When an N atom (in C6H20HfN3O3Sn; bonded to 2 C, Sn and Hf) of the adsorbed product of the step Sn-O-H* + Hf(NMe2)4 → Sn-O-Hf(NMe2)3* + HNMe2 (earlier: SnCl4 binds at O-H and loses Cl as HCl, then H2O replaces the grafted group's Cl with OH, releasing HCl (three times)) on (101) surface of α-cristobalite SiO2 with a single-silanol density of 4.9 nm⁻² (coverage 0.61 per nm²) is calculated with r²SCAN ΔSCF on r²SCAN+rVV10 geometries (remark: its lab check passed, but had no case like this; the product may have lower forms), the BE(N 1s) relative to E_vac of the surface prior to adsorption (single-line experimental calibration) is 404.55 eV.

We ran binary-encounter-Bethe (BEB) theory on Hartree-Fock orbitals with an ωB97M-V threshold on gaseous CF2ClBr (name: bromochlorodifluoromethane) (remark: not checked against measurements) and found that its Maxwellian-averaged ionization rate coefficient at an electron temperature of 2 eV is 1.2e-16 m³/s, its Maxwellian-averaged ionization rate coefficient at an electron temperature of 3 eV is 1.2e-15 m³/s, its Maxwellian-averaged ionization rate coefficient at an electron temperature of 5 eV is 9.6e-15 m³/s and its Maxwellian-averaged ionization rate coefficient at an electron temperature of 10 eV is 5.7e-14 m³/s.

We ran rev-vdW-DF2//r²SCAN+rVV10 on a full inhibitor layer of (dimethylamino)trimethylsilane (bound by SiMe3(NMe2) + H* → SiC3H9* + C2H7N) on OH-terminated amorphous HfO2 (6.7 OH nm⁻²) (1.19 nm² cell, 2.5 molecules per nm²) (remark: r2SCAN+rVV10 missed its lab check on layers' densities and losses; one patch of a glass that a learned potential made; sensitive to the site) and found that its mean reaction energy, ΔE_rxn, per molecule is -0.82 eV and its energy change on re-adsorption of the most loosely bound inhibitor molecule is -0.66 eV.

We ran HSE06 on Sb on Hf's site in HfZrO4 (space group Pc) (polar orthorhombic phase, Hf and Zr in alternate (001) planes, charge -2, spin 1/2, about C1 symmetry, nucleus: Zr with 7 O at 2.08 to 2.29 Å, 3.33 Å from the atom with the most spin) (remark: hardly checked against measurements for such a metal; this charge is never the stable one; a lower, rearranged state exists; much of the isotropic part may be the PAW potential's error; the isotropic part is numerically unsure by about 3 MHz; the orbital term is left out, and may be large; the isotropic part lacks core polarization) and found that its ⁹¹Zr principal hyperfine coupling constant of smallest magnitude is 22.9 MHz, its intermediate-magnitude principal value of the ⁹¹Zr hyperfine tensor is 45.7 MHz and its A(⁹¹Zr) principal value (largest in magnitude) is 53.6 MHz.

We ran r²SCAN+rVV10 on the band of the antisymmetric C-H stretch of CH3 bonded to Si (4 modes per cell) at the reacting site after the step O-H* + SiMe2(NMe2)2 → O-SiMe2(NMe2)* + HNMe2 on (0001)-oriented α-Al2O3 with a hydroxylated surface (15.3 bridging OH sites/nm²) (1.4 nm² cell) (remark: not checked against measurements; the product may have lower forms) and found that its IR band intensity per simulation cell (electric field along the surface normal) is 11 km/mol.

We ran PBEsol + non-self-consistent spin-orbit coupling on rescaled r²SCAN geometries on an isolated 2.35 nm thick (110) slab of cubic Nb (space group Im-3m) (10 atomic layers, 300 K, current along [1-1-1]) (remark: not checked against measurements) and found that its conductance per unit width in the ballistic limit (Fermi energy shifted by -0.2 eV) is 47.8 G₀/nm, its conductance per unit width in the ballistic limit (Fermi energy shifted by -0.1 eV) is 45.8 G₀/nm, its conductance per unit width in the ballistic limit (Fermi energy shifted by +0.1 eV) is 41.8 G₀/nm and its conductance per unit width in the ballistic limit (Fermi energy shifted by +0.2 eV) is 39.1 G₀/nm.

When an O atom (bonded to 2 In and 2 Zn; 3.45 Å from the defect) at interstitial H (charge +1; as a hydroxyl; nearest metals Zn at 2.5 Å, Zn at 2.5 Å, Zn at 2.6 Å, Zn at 2.7 Å and Zn at 2.8 Å) in amorphous indium-zinc oxide (1:5 In:Zn) is calculated with LAK on r²SCAN geometries (remark: such values missed their lab check; a learned potential made the glass; includes a lasting rearrangement of the glass), the ¹⁷O C_Q is 3.01 MHz.

We ran ωB97M-V//ωB97X-D3(BJ) on the gas-phase reaction Si(CH3)3(N(CH3)2) + Si(OH)(OSiH3)3 → Si(OH)(CH3)3 + Si(OSiH3)3(N(CH3)2) (second reactant: a molecular model of a lone silanol; surface modeled: silica) (remark: not checked against measurements) and found that its ΔH_rxn at 298 K is -7.2 kJ mol⁻¹, its Gibbs free energy change for the reaction at 100 °C and 1 bar is -5.1 kJ mol⁻¹, its Gibbs free energy change for the reaction at 200 °C and 1 bar is -4.8 kJ mol⁻¹, its Gibbs free energy change for the reaction at 300 °C and 1 bar is -4.5 kJ mol⁻¹ and its Gibbs free energy change for the reaction at 400 °C and 1 bar is -4.3 kJ mol⁻¹.